{"compound": "Si", "space_group": "Fd-3m", "system": "hydrogen interstitial at the 90° Shockley partial, Burgers vector 1/6⟨112⟩, line along ⟨110⟩, glide plane (111), core structure: glide set, with the double-period reconstruction, one defect per 15.4 Å of line", "method": "HSE06 on r²SCAN geometries", "remark": "the same calculation in r2SCAN missed its lab check", "segregation energy to the dislocation with EF at VBM + 0.09 eV, sign chosen so that positive means attraction [eV]": 0.40, "segregation energy to the dislocation with EF at VBM + 0.97 eV, sign chosen so that positive means attraction [eV]": 0.56}
{"compound": "gas-phase dissociation AlMe2(nPr)⁻ → AlMe2⁻ + nPr", "method": "ωB97M-V//ωB97X-D3(BJ)", "remark": "not checked against measurements; the ion is at best metastable", "0 K dissociation energy [eV]": 2.35}
{"compound": "gaseous Rh(CO)(CNMe)", "system": "name: carbonyl(methyl isocyanide)rhodium", "method": "PBE0-D3(BJ)//ωB97X-D3(BJ)", "remark": "not checked against measurements", "vertical IE [eV]": 6.82, "EA_v [eV]": 0.69, "adiabatic electron affinity (EA_a) [eV]": 1.42, "anion VDE [eV]": 2.14}
{"compound": "zinc-blende GeSi", "space_group": "F-43m", "system": "Ir on Si's site", "method": "r²SCAN with HSE06 band edges", "remark": "spin-orbit coupling matters here, and is left out; less sure for a partly filled d or f shell", "(+1/0) CTL above the VBM [eV]": 0.46, "(+1/0) CTL below the CBM [eV]": 0.63, "(0/-1) CTL above the VBM [eV]": 0.91, "(0/-1) CTL below the CBM [eV]": 0.19}
{"compound": "Mo(110) slab with a p(2×1) array of O adatoms in threefold-coordinated hollows (½ monolayer)", "system": "surface Mo atom (bonded to O and 10 Mo, and to C of the adsorbate; 1.0 Å below the adsorbate-free surface's top heavy atom) beside reacted AlEt3 (split into C4H10Al (on O) and C2H5 (on Mo)), surface concentration Γ = 0.89 nm⁻²", "method": "r²SCAN+rVV10", "remark": "other products may be lower", "r(Mo-O) [angstrom]": 2.07, "lower end of the Mo–Mo bond-length range [angstrom]": 2.56, "maximum bond distance r_max(Mo–Mo) [angstrom]": 3.25, "Mo–C bond length to the adsorbate [angstrom]": 2.28}
{"compound": "the gas-phase protolysis MoO2Cl2 + CH3CH(CH3)OH → MoO2(CH3CH(CH3)O)Cl + HCl", "method": "CCSD(T)//ωB97X-D3(BJ)", "remark": "the same calculation in ωB97M-V missed its lab check on transition metals' reaction enthalpies", "enthalpy of reaction at 298 K [kJ mol⁻¹]": -5.0}
{"compound": "one additional F atom incorporated in an amorphous W2N matrix", "system": "average over simulation cells, zero-point energy not included", "method": "r²SCAN", "remark": "not checked against measurements; a cell of the glass isn't fully settled; leaves out a cell with no converged saddle; for H in metallic glasses such barriers are mostly above the measured ones; a learned potential made the glass", "permeation activation energy EP per atom with respect to F2 gas [eV]": -0.15}
{"compound": "bare W(110)", "system": "reaction Ru(tmm)(CO)3 → Ru(tmm)(CO)3* (between the inhibitors; Ru(tmm)(CO)3 = tricarbonyl(trimethylenemethane)ruthenium) at a full inhibitor layer of ethanol (bound by EtOH → C2H5O* + ½ H2; 6.7 per nm²), less one molecule per cell,, 1.48 nm² cell", "method": "rev-vdW-DF2//r²SCAN+rVV10", "remark": "not checked against measurements; a structure isn't fully relaxed; the inhibitors move aside, over an unknown barrier; the reference layer relaxed to a lower form; the top may be a constrained point on the way into the layer", "transition-state energy referenced to the reactants at infinite separation [eV]": 1.39, "activation barrier from the adsorbed state [eV]": 1.63}